Calculated properties

formula	space group	method	mean distance d_avg of the 11 nearest atoms from the Tl site [angstrom]
TlKH4N2	Pm	DFT (LDA)	2.853